Simulation summary

| compound | space group | functional | volume [Å³/atom] |
|---|---|---|---|
| TaPb2ScO6 | Amm2, no. 38 | WC | 13.5 |